monoclinic ZrO2, (Al(Zr)–Ta(Zr)) defect complex, charge +1, spin 1/2, about C1 symmetry, nucleus: O with 3 Zr at 2.04 to 2.19 Å, 2.78 Å from the atom with the most spin
functional: r²SCAN on HSE06 geometries
remark: a lower, rearranged state exists
e²qQ/h for ¹⁷O: 1.08 MHz
site spin magnetisation (Voronoi-cell integration): 0.052 electrons

wurtzite ZnO (#186), Pd(Zn), charge +1, spin 3/2, about C3v symmetry, nucleus: O with 3 Zn at 2.01 to 2.02 Å and 1 Pd at 2.03 Å, 2.03 Å from the atom with the most spin, mean of 3 alike
functional: r²SCAN on HSE06 geometries
e²qQ/h for ¹⁷O: -3.11 MHz
site spin magnetisation (Voronoi-cell integration): 0.298 electrons

ordered Hf0.5Zr0.5O2 (#7), (C(O)–N(O)) defect complex, polar orthorhombic phase, Hf and Zr in alternate (001) planes, charge 0, spin 1/2, on the O site with 2 Hf and 2 Zr at a mean 2.19 Å and the O site with 2 Hf and 2 Zr at a mean 2.19 Å, about C1 symmetry, nucleus: O with 2 Zr at 2.03 to 2.18 Å and 1 Hf at 2.10 Å, 2.73 Å from the atom with the most spin
functional: r²SCAN on HSE06 geometries
e²qQ/h for ¹⁷O: 1.36 MHz
site spin magnetisation (Voronoi-cell integration): 0.030 electrons

corundum (Al2O3), Ag(Al), charge +1, spin 1/2, about C1 symmetry, nucleus: O with 4 Al at 1.84 to 2.01 Å, 4.22 Å from the atom with the most spin
functional: r²SCAN on HSE06 geometries
e²qQ/h for ¹⁷O: 2.05 MHz
site spin magnetisation (Voronoi-cell integration): 0.021 electrons

sinoite (Si2N2O), (Al(Si)–B(Si)) defect complex, charge -1, spin 1/2, about C1 symmetry, nucleus: O with 1 B at 1.46 Å and 1 Si at 1.61 Å, 2.42 Å from the atom with the most spin
functional: r²SCAN on HSE06 geometries
e²qQ/h for ¹⁷O: -6.12 MHz
site spin magnetisation (Voronoi-cell integration): 0.045 electrons

monoclinic HfO2, (C(O)–Li(i)) defect complex, charge 0, spin 1/2, on the O site with 4 Hf at a mean 2.20 Å, about C1 symmetry, nucleus: O with 4 Hf at 2.16 to 2.28 Å, 2.64 Å from the atom with the most spin
functional: DD-PBE0 on HSE06 geometries
remark: the sign means little, as η is near 1
e²qQ/h for ¹⁷O: 0.42 MHz

MgO (Fm-3m), B on Mg's site next to Ti on Mg's site, charge +1, spin 1, about C1 symmetry, nucleus: O with 5 Mg at 2.05 to 2.13 Å and 1 Ti at 2.20 Å, 2.2 Å from the atom with the most spin
functional: r²SCAN on HSE06 geometries
e²qQ/h for ¹⁷O: -0.44 MHz
site spin magnetisation (Voronoi-cell integration): 0.048 electrons

bixbyite In2O3, (Ge(In)–Mg(In)) defect complex, charge +1, spin 1/2, on the In site with 6 O at a mean 2.18 Å and the In site with 6 O at a mean 2.19 Å, about C1 symmetry, nucleus: O with 1 Mg at 2.12 Å and 2 In at 2.29 to 2.32 Å, with the most spin
functional: r²SCAN on HSE06 geometries
remark: a lower, rearranged state exists
e²qQ/h for ¹⁷O: -11.2 MHz
site spin magnetisation (Voronoi-cell integration): 0.673 electrons

monoclinic Ga2O3, (S(O)–V(Ga)) defect complex, charge 0, spin 1/2, on the Ga site with 4 O at a mean 1.84 Å and the O site with 3 Ga at a mean 1.87 Å, about C1 symmetry, nucleus: O with 3 Ga at 1.92 to 1.98 Å, 2.4 Å from the atom with the most spin
functional: HSE06
remark: a lower, rearranged state exists; the sign means little, as η is near 1
e²qQ/h for ¹⁷O: -1.21 MHz
EFG asymmetry parameter η: 0.98

hafnon (HfSiO4), (P(Si)–V(Si)) defect complex, charge 0, spin 1/2, about C1 symmetry, nucleus: O with 2 Hf at 1.94 to 1.97 Å, 2.5 Å from the atom with the most spin
functional: r²SCAN on HSE06 geometries
remark: the sign means little, as η is near 1
e²qQ/h for ¹⁷O: -0.65 MHz

low quartz (SiO2), (Al(Si)–S(O)) defect complex, charge +2, spin 1/2, about C1 symmetry, nucleus: O with 2 Si at 1.59 to 1.64 Å, 3.05 Å from the atom with the most spin
functional: r²SCAN on HSE06 geometries
e²qQ/h for ¹⁷O: -5.58 MHz
site spin magnetisation (Voronoi-cell integration): 0.015 electrons

rutile GeO2 (#136), (Si(Ge)–V(Ge)) defect complex, charge -2, spin 1, about C1 symmetry, nucleus: O with 2 Ge at 1.90 to 1.91 Å, with the most spin
functional: r²SCAN on HSE06 geometries
remark: the sign means little, as η is near 1
e²qQ/h for ¹⁷O: -11.7 MHz